crystal	symmetry	case	theory	remark	result
tungsten (W)	Im3̄m	periodically ordered alloy containing 1 Cd_W per 16 W lattice sites, W₁₅Cd (Pm-3m), neutral cell, [100] uniaxial tension with lateral and shear stresses relaxed	r2SCAN meta-GGA	-	strain energy (at 1% tensile strain) 1.8 meV/atom; strain energy (at 2.5% tensile strain) 10.9 meV/atom; strain energy (at 5% tensile strain) 40.6 meV/atom; strain energy (at 7.5% tensile strain) 84.0 meV/atom; strain energy (at 10% tensile strain) 135.3 meV/atom; strain energy (at 12.5% tensile strain) 189.5 meV/atom
aluminum phosphide (AlP)	F4̄3m	sheared along [1̄1̄2] on (111), cell otherwise free to relax	r2SCAN meta-GGA	past the first instability in r2SCAN	strain energy (at 28% shear strain) 256.6 meV/atom; strain energy (at 31.5% shear strain) 325.1 meV/atom; strain energy (at 32.9% shear strain) 353.6 meV/atom; strain energy (at 35% shear strain) 395.6 meV/atom; strain energy (at 38.5% shear strain) 460.9 meV/atom
InP	F-43m	ordered alloy with Mg on 1 of 8 In sites, neutral In7MgP8 cell of symmetry F-43m, in shear on (111) along [11-2], other stresses relaxed	r2SCAN meta-GGA	-	strain energy (at 21% shear strain) 58.8 meV/atom; strain energy (at 24.5% shear strain) 77.7 meV/atom; strain energy (at 28% shear strain) 98.1 meV/atom; strain energy (at 31.5% shear strain) 119.8 meV/atom; strain energy (at 35% shear strain) 142.4 meV/atom; strain energy (at 36.8% shear strain) 153.9 meV/atom
boron arsenide (BAs)	F4̄3m	compressive loading in the [110] direction, uniaxial stress state	r2SCAN meta-GGA	-	strain energy (at 12% compressive strain) 255.0 meV/atom; strain energy (at 14% compressive strain) 359.4 meV/atom; strain energy (at 16% compressive strain) 483.1 meV/atom; strain energy (at 18% compressive strain) 622.6 meV/atom; strain energy (at 18.5% compressive strain) 660.6 meV/atom; strain energy (at 20% compressive strain) 768.1 meV/atom
cadmium telluride (CdTe)	F4̄3m	under equibiaxial tensile strain in the (100) plane, relaxed along the normal	r2SCAN meta-GGA	-	strain energy (at 0.8% biaxial strain) 0.5 meV/atom; strain energy (at 2% biaxial strain) 3.3 meV/atom; strain energy (at 4% biaxial strain) 12.7 meV/atom; strain energy (at 6% biaxial strain) 27.3 meV/atom; strain energy (at 8% biaxial strain) 46.3 meV/atom; strain energy (at 10% biaxial strain) 69.1 meV/atom
scandium nitride (ScN)	Fm3̄m	stretched along [111], otherwise unconstrained	r2SCAN meta-GGA	past the first instability in r2SCAN	strain energy (at 40% tensile strain) 1744.1 meV/atom; strain energy (at 42.5% tensile strain) 1907.4 meV/atom; strain energy (at 45% tensile strain) 2068.1 meV/atom
gallium nitride (GaN)	P6₃mc	periodically ordered alloy containing 1 Sc_Ga per 6 Ga lattice sites, WZ structure, P31m Ga₅ScN₆ cell, charge state q = 0, (101̄0)[1̄21̄0] shear loading, other σij = 0	r2SCAN meta-GGA	-	strain energy (at 21% shear strain) 126.2 meV/atom; strain energy (at 24.5% shear strain) 163.7 meV/atom; strain energy (at 26.3% shear strain) 183.2 meV/atom; strain energy (at 28% shear strain) 202.1 meV/atom; strain energy (at 29.8% shear strain) 221.0 meV/atom; strain energy (at 31.5% shear strain) 239.4 meV/atom
zinc selenide (ZnSe)	F4̄3m	stretched along [110], otherwise unconstrained	r2SCAN meta-GGA	-	strain energy (at 15% tensile strain) 97.7 meV/atom; strain energy (at 17.5% tensile strain) 125.4 meV/atom; strain energy (at 20% tensile strain) 154.0 meV/atom; strain energy (at 22.5% tensile strain) 183.2 meV/atom; strain energy (at 25% tensile strain) 212.2 meV/atom; strain energy (at 27.5% tensile strain) 240.8 meV/atom